Computed values

Within DFT (PBEsol), P on the C site (P_C) (next to 3 C and 1 Si) in rhombohedral SiC3 [#160] (-0.75% biaxial strain in the (0001) plane (cubic {111}), 1 in 21 substituted) is found to have a unit-cell parameter a of 2.799 angstrom, a c-axis lattice parameter of 14.38 angstrom, an average bond length at the dopant site (4 nearest neighbors) of 1.941 angstrom and a ΔV/V (per-atom volumes) of 2.327 %.
A nanosheet of orthorhombic MoWS3Te [#31] (thickness 1 layer) was studied in vdW-DF2 (remark: doubtful), where its ionization potential equals 6.27 eV.
Within DFT (PBEsol), tetragonal InScY2N4 [#99] is found to have a calculated lowest direct band-gap energy E_dir of 0.340 eV.
2H-TaS2 [#194] was studied in LDA (VWN), where its near-Fermi-level density of states (DOS, window half-width ≈ 0.2 eV) equals 0.754 states/eV per atom.
Within DFT-LDA, a (1 0 0)-oriented surface of MnP-type NiSi (5.0 Å thick) is found to have a mean NN distance of 2.243 angstrom, a distance between the top and bottom atomic planes of the slab of 4.089 angstrom and a smallest interatomic separation of 2.227 angstrom.
Within DFT (PBE), a neutral Y monovacancy (V_Y) in trigonal Al2Sc3YN6 [#156] (simulation box of 48 atoms) (remark: doubtful: the moment doesn't fit the electron count, so bands are partly filled on this k-mesh) is found to have a M_tot per cell of 1.125 Bohr magnetons and a highest spin moment of any atom of 0.173 Bohr magnetons.
rhombohedral MgGeBr6 [#146] was studied in HSE06 hybrid DFT, where its calculated band gap equals 2.48 eV.
Experimentally, HgS (phase not stated) has an ionisation energy of 5.9 eV (photoelectric threshold). Within HSE06 hybrid DFT, the (11-20) surface of wurtzite HgS [P63mc] (4.2 Å film) is found to have an ionization potential of 6.18 eV.
In the lab, Zr2InC (P63/mmc) shows a = 3.34, c = 14.91 Å (MAX phase) and a density of 7.1 g/cm³ (theoretical density from lattice parameters). Within DFT (PBEsol), Zr2InC MAX phase [P63/mmc] is found to have a unit-cell parameter a of 3.331 angstrom, a c-axis lattice parameter of 14.93 angstrom, a D_calc of 7.159 g/cm3, a mean NN distance of 2.501 angstrom and a smallest interatomic separation of 2.283 angstrom.
Within DFT (PBE), a (11-20)-oriented surface of rhombohedral AgNaClBr [#160] (4.1 Å thick) is found to have an ionization potential of 6.55 eV.
A (11-20)-oriented surface of rhombohedral Ag3Au [#166] (5.7 Å thick) was studied in DFT (PBEsol), where its work function equals 4.46 eV.
The (100) surface of Ag2GeS3 [Cmc21] (5.8 Å film) was studied in SevenNet-l3i5 (machine-learned potential), where its E_surf equals 0.10 J/m2.